DFT results

Pt$_{3}$Se$_{8}$ in R$\bar{3}$
functional: DFT-HSE06
elastic constant C33: 106.4 GPa
elastic constant C44: 43.41 GPa
Poisson's ratio (Hill average): 0.291
longitudinal speed of sound in a polycrystal: 3.790 km/s
transverse speed of sound in a polycrystal: 2.057 km/s
elastic Debye temperature: 248.8 K

W$_{2}$N in P6$_{3}$/mmc, +3% equibiaxial strain in (10$\bar{1}$0)
functional: DFT (LDA)
volume: 12.2 Å³ per atom

MgPbZnSe$_{3}$ in P3m1
functional: SCAN
volume: 28.3 Å³ per atom

NbCu$_{3}$ in I4/mmm, with the lattice vectors of NbAl$_{3}$
functional: LAK
density of states within about 0.2 eV of the Fermi level: 0.941 states/eV per atom
mean Fermi velocity: 2.877 10⁵ m/s

CuAuC8N6 in Cm
functional: PET-OMAD-S+D3(BJ) (machine-learned potential)
remark: doubtful: it relaxed to a cell whose proportions differ from the given one's by over 8%
formation energy: 0.56 eV per atom

YTeCl in P4/nmm
functional: PET-OMat-S+D3(BJ) (machine-learned potential)
shear modulus (Hill average): 33.51 GPa
Young's modulus (Hill average): 86.36 GPa
elastic constant C11: 95.96 GPa
elastic constant C12: 62.97 GPa
elastic constant C13: 40.98 GPa
elastic constant C33: 132.2 GPa

rhombohedral Sb in R-3m, -1.5% biaxial strain in the (10-10) plane
functional: HSE12s
lowest optical phonon at the zone centre (negative if imaginary): 117.1 cm⁻¹

Y$_{2}$S$_{2}$Te in P$\bar{3}$m1
functional: MACE-MPA-0 (machine-learned potential)
bulk modulus: 62 GPa